Simulation summary

With r2SCAN, we obtain for a trigonal Ti2Nb4O2N5(0001) slab in P-3m1 a surface energy of 0.06 J/m².
Calculations on a cubic ZrAu2Zn(331) slab in Fm-3m with r2SCAN yield a surface energy of 1.38 J/m².
Calculations on a tetragonal TbIrSi3(101) slab in I4mm with r2SCAN yield a surface energy of 1.39 J/m².
With r2SCAN, we obtain for an orthorhombic NdLuO2Se(011) slab in Pnnm a surface energy of 0.78 J/m².
With r2SCAN, we obtain for the (121) surface of CaAg2 in Imma a surface energy of 0.73 J/m².
With r2SCAN+rVV10, we obtain for an orthorhombic LaNiSi(100) slab in Cmce (non-spin-polarized) a surface energy of 1.27 J/m².
Calculations on an orthorhombic SrSc4Si4(001) slab in Pmmn with r2SCAN yield a surface energy of 0.34 J/m².
Calculations on a monoclinic AcPt2Sn2(201) slab in C2/m with r2SCAN yield a surface energy of 0.93 J/m².
Calculations on a tetragonal ordered SrHf0.5Zr0.5Sb(001) slab in P-4m2 with r2SCAN+rVV10 yield a surface energy of 0.43 J/m².
With r2SCAN, we obtain for the (101) surface of BaNiGe in Pnma (no spin) a surface energy of 0.66 J/m².
Calculations on the (20-21) surface of La3Ni2IrAl3 in P-62m (no spin) with r2SCAN yield a surface energy of 1.17 J/m².
With PBE, we obtain for an orthorhombic LuSi(110) slab in Pnma a surface energy of 1.32 J/m².
With r2SCAN+rVV10, we obtain for an orthorhombic LaCrSe3(102) slab in Pnma (remark: may be polar) a surface energy of 0.96 J/m².
With r2SCAN+rVV10, we obtain for the (111) surface of KPd3H in Pm-3m a surface energy of 0.53 J/m².
Calculations on an orthorhombic IrB3S3(100) slab in Cmc2_1 with r2SCAN yield a surface energy of 1.00 J/m².
With r2SCAN+rVV10, we obtain for an orthorhombic KSiHS(100) slab in Pnma a surface energy of 0.51 J/m².